crystal  space group  method  lead of parallel spins with both orders on one structure [meV per magnetic atom]  change of the lead of parallel spins for each 1% more volume [meV per magnetic atom]  excess volume of parallel spins over the opposed order [%]  size of the moments with parallel spins over that in the opposed order
Ni4Co4Fe  P-3m1, no. 164  DFT (r2SCAN)  17.6  -0.30  -0.21  1.02